Computed values

A (100)-oriented surface of AgHg$_{2}$BSe$_{4}$ [I$\bar{4}$, tetragonal] (14.4 Å thick film) was studied in HSE12 (remark: doubtful: it includes the strain energy of another functional's geometry), where its surface energy equals 0.41 J/m^2. A (100) surface slab of Pt$_{3}$Ni (~8 Å thick) was studied in PBEsol+DMFT, where its largest long-lived d-shell local moment in the paramagnetic state equals 0.593 Bohr magnetons, its maximum instantaneous local moment of a d shell equals 1.062 Bohr magnetons and its effective mass enhancement equals 1.568. Within DFT-PBEsol, $\mathrm{Va_{Pt}}^{×}$ (site 3 of 4) in ScPt$_{9}$Sn$_{2}$ [P4/mmm, tetragonal] (24-atom host supercell, chemical potentials taken from the elemental phases) is found to have a ΔE$_{f}$ of 1.18 eV. LuPdAl [P31m, trigonal] was studied in DFT-r2SCAN, where its average DOS within approximately ±0.4 eV of the Fermi level equals 0.581 states/eV per atom. $\mathrm{C_{N}}^{×}$ in Ta$_{2}$CN [P$\bar{6}$m2, hexagonal] (32-atom host supercell, chemical potentials taken from the elemental phases) was studied in PET-MAD-S 1.6 (machine-learned potential), where its ΔE$_{f}$ equals 2.21 eV. A two-dimensional crystal of HfSn$_{2}$S$_{3}$Se$_{3}$ was studied in DFT-r2SCAN (remark: doubtful), where its IP equals 6.33 eV. Within DFT-PBEsol, a (101)-oriented surface of AgCu$_{9}$ [P4/mmm, tetragonal] (7.7 Å thick film) is found to have a workfunction of 4.57 eV. In5Ga2Te5Se2 [P1] was studied in DFT-HSE06, where its average DOS within approximately ±0.4 eV of the Fermi level equals 0.361 states/eV per atom. Within MACE-MPA-0 (machine-learned potential), $\mathrm{In_{Zn}}$ (14-fold site) in Ir$_{4}$Zn$_{3}$Si [I4/mmm, tetragonal] (substituted fraction x = 1/12) is found to have a substitutional energy of 0.60 eV. Within DFT-HSE06, NaLiCaBr4 [Cm] is found to have a calculated energy gap of 5.73 eV. Within DFT-HSE06, a (110)-oriented surface of Hf$_{3}$RhCu$_{2}$ [P4/mmm, tetragonal] (9.2 Å thick film) is found to have a workfunction of 3.94 eV. $\mathrm{Va_{Ga}}^{×}$ in Ti$_{3}$GaC [Cmmm, orthorhombic] (30-atom host supercell, chemical potentials taken from the elemental phases) was studied in DFT-HSE06 (remark: doubtful: it includes the strain energy of another functional's geometry), where its ΔE$_{f}$ equals 3.76 eV. A (110)-oriented surface of MgHfZrAg [P4mm, tetragonal] (11.1 Å thick film) was studied in r2SCAN+SOC, where its workfunction equals 3.80 eV. A neutral Cd vacancy in Cd2HgS2Te [Imm2] (30-atom cell) was studied in DFT-HSE06, where its calculated maximum gap around the Fermi energy equals 1.088 eV and its calculated energy gap between occupied and unoccupied states equals 0.000 eV. BaPdP [P213] was studied in AM05, where its average DOS within approximately ±0.4 eV of the Fermi level equals 0.433 states/eV per atom. $\mathrm{Ga_{Si}}$ in Y$_{3}$FeAl$_{3}$Si$_{2}$ [P$\bar{6}$2m, hexagonal] (substituted fraction x = 1/6) was studied in v2-sregTM, where its average DOS within approximately ±0.4 eV of the Fermi level equals 0.546 states/eV per atom. A neutral O interstitial in Mg2Si [P4/nmm] (24-atom cell) was studied in vdW-DF, where its average DOS within approximately ±0.4 eV of the Fermi level equals 0.219 states/eV per atom. PbCd$_{5}$S$_{3}$Se$_{3}$ [Cm, monoclinic] was studied in DD-r2SCANH, where its calculated maximum gap around the Fermi energy equals 2.004 eV and its calculated energy gap between occupied and unoccupied states equals 2.004 eV. Within DFT-r2SCAN, the (100) surface of NiCu5 [C2/m] (7.5 Å film) is found to have a surface energy of 1.86 J/m^2. Within DFT-PBEsol, the (11-20) surface of In2TeSe [R-3m] (6.4 Å film) is found to have an average DOS within approximately ±0.2 eV of the Fermi level of 0.463 states/eV per atom. Within r2SCANh, Fe substituting for Mn in H4MnPO5F [P-1] (1 in 4) is found to have a calculated maximum gap around the Fermi energy of 2.981 eV, a calculated energy gap between occupied and unoccupied states of 2.981 eV, a total spin magnetic moment of the cell of 19 Bohr magnetons and a maximum atom-resolved spin moment of 4.619 Bohr magnetons. Within DFT-HSE06, $\mathrm{Va_{Sr}}^{×}$ in SrAuBi [F$\bar{4}$3m, cubic] (24-atom host supercell, chemical potentials taken from the elemental phases) (remark: doubtful: it includes the strain energy of another functional's geometry) is found to have a ΔE$_{f}$ of 3.01 eV. The (101) surface of MnPd4Al5 [P4/mmm] (11.8 Å film) was studied in DFT-HSE06, where its total magnetic moment per atom equals 0.35 μB/atom. Within MS2, a (100)-oriented surface of Pb$_{4}$S$_{3}$Se [P2$_{1}$/m, monoclinic] (7.9 Å thick film) (remark: doubtful: it includes the strain energy of another functional's geometry) is found to have a surface energy of 0.42 J/m^2.